Simulation summary

Formula; Space group; Method; Result
CsTa3O12Se2; P-3m1, #164; r2SCAN + SOC; "valence spin splitting 0.00 meV; valence spin splitting coefficient α 0.00 eV Å; conduction split off energy 0.42 eV; conduction spin splitting 0.00 meV; conduction spin splitting coefficient α 0.00 eV Å"
Ca6PdZn5 intermetallic; Cmmm, #65; r²SCAN; "interband ε2 (0.5 eV) 42; interband ε2 (0.75 eV) 15; interband ε2 (1 eV) 7.9; interband ε2 (1.25 eV) 5.5; interband ε2 (1.5 eV) 4.3; interband ε2 (2 eV) 4.7"
Be2(PO4)(OH)·2H2O; P21/c, #14; r2SCAN+rVV10; volume 8.9 Å³ per atom
BaHg6 intermetallic; Pnma, #62; r²SCAN; states at Fermi level with spin-orbit coupling 0.48 per eV per atom
C8H11Cl2N3O4; P-1, #2; r2SCAN+rVV10; "electrons per atom (filled shells, C 2p) 2.4; band centre from the valence band top (filled shells, C 2p) -5.74 eV; electrons per atom (filled shells, H 1s) 0.6; band centre from the valence band top (filled shells, H 1s) -6.02 eV; electrons per atom (filled shells, O 2p) 4.4; band centre from the valence band top (filled shells, O 2p) -3.66 eV"
CaSbO2I; P21/m, #11; r²SCAN; "electrons per atom (filled shells, I 5p) 5.6; band centre from the valence band top (filled shells, I 5p) -1.77 eV"
CeAg3Br7; Cm; r2SCAN+rVV10 shifted to the HSE06 gap; "calculated onset above band gap 0.08 eV; onset of direct absorption at 10 per μm 1.50 eV; direct absorption at 589 nm 13 per μm; efficiency of an ideal solar cell 0.5 μm thick by direct absorption 30.5 %"
La3Ag2Sn4 intermetallic; C2/m, #12; r²SCAN; "interband ε2 (3 eV) 14; interband ε2 (5 eV) 8.2"
CsIn4Br5; I4/mmm; r2SCAN+rVV10; "electron mass (in the ab plane) 0.35 m_e; electron mass (along c) 6.8 m_e"
NaRb2GeBr5; Cmc21, #36; r2SCAN+rVV10; "energy above hull 57 meV/atom; cohesive energy 3.03 eV/atom; density 3.72 g/cm³"
C8H8N2Br2; C2/m, #12; r2SCAN+rVV10; "electrons per atom (filled shells, Br 4p) 5.0; band centre from the valence band top (filled shells, Br 4p) -1.10 eV"
Hf5RuZn4; P4/mmm; r²SCAN; "elastic constant (C11) 200 GPa; elastic constant (C12) 112 GPa; elastic constant (C13) 114 GPa; elastic constant (C33) 173 GPa; elastic constant (C44) 83.1 GPa; elastic constant (C66) 91.9 GPa"
AgAuSn4; I-4m2; r²SCAN; "unscreened plasma energy of free electrons 7.37 eV; lowest plasmon 12.93 eV; plasmonic quality −ε1/ε2 at 633 nm 1.7; sunlight absorbed by an opaque piece 15 %; daylight through a 10 nm film 16 %; width of hyperbolic range 0.00 eV"
Hf2TaAu; P4/mmm; r²SCAN; "absorption of a small sphere in water (400 to 700 nm) 18 μm²/μm³; absorption of a small sphere in water (700 to 1350 nm) 4.5 μm²/μm³"
FeTa2O6; P42/mnm; r2SCAN+U; mean electron mass 1.80 electron masses
Cs3Hg2Cl7; I4/mmm; r2SCAN+rVV10; hole mass (in the ab plane) 0.49 m_e